First-principles data

| Crystal | Space group | System | Method | Mean IS (vs. metallic Ru) [mm/s] |
|---|---|---|---|---|
| WRu5Si4 | P4/mmm | 99Ru Mössbauer spectrum | r2SCAN | -0.34 |
| MgTi4Ru5 | P4/mmm | 99Ru Mössbauer spectrum | r2SCAN | -0.05 |
| ZrRu$_{6}$P$_{4}$ | No. 187 | 99Ru Mössbauer parameters | r2SCAN | -0.42 |
| MnRu$_{3}$Al$_{4}$ | No. 139 | 99Ru Mössbauer parameters | r2SCAN | -0.39 |